| crystal | symmetry | case | method | remark | result |
|---|---|---|---|---|---|
| AuCoS2 | R-3m, rhombohedral | - | PBEsol | - | theoretical smallest direct gap 0.822 eV |
| CCr2PtW | P4/mmm, tetragonal | - | SCAN | doubtful: it includes the strain energy of another functional's geometry | formation energy -0.16 eV per atom |
| GeSiTi3 | Cmcm, orthorhombic | - | HSE06 | - | theoretical band gap 0.00 eV |
| BGa2InP4 | P-4m2, tetragonal | - | WC | doubtful: it includes the strain energy of another functional's geometry | formation energy -0.14 eV per atom |
| FeMnPdPt | I-4m2, tetragonal | - | r2SCAN | - | net magnetic moment 0.14 μB per atom |
| NbSeSi | P4/nmm, tetragonal | -1.6% (001) biaxial strain | LDA (VWN) | - | density of states within about 0.2 eV of the Fermi level 0.441 states/eV per atom |
| GeI4Mn | C2/m, monoclinic | - | HSE06 | - | theoretical band gap 2.90 eV |
| PdRhTi6 | Pm-3, cubic | - | r2SCAN | - | longitudinal speed of sound in a polycrystal 5.099 km/s; transverse speed of sound in a polycrystal 1.406 km/s; elastic Debye temperature 190.1 K |
| TaW2Mo8 | C2/m | - | EAM (force field) | - | volume 15.9 Å³ per atom |
| nickel monosilicide | Pmmn, orthorhombic | +3.6% [100]/[001] shear strain | r2SCAN | - | density of states within about 0.2 eV of the Fermi level 0.262 states/eV per atom; mean Fermi velocity 6.125 10⁵ m/s; energy relative to the unstrained cell 5.827 meV/atom; shear stress 4.551 GPa |
| Cl2CuH4O2 | Pmna, orthorhombic | under 5 GPa pressure | LDA+U | - | net magnetic moment 0.11 μB per atom |
| Ag7Al3 | C2/m | - | SevenNet-l3i5 (machine-learned potential) | - | formation energy -0.08 eV per atom |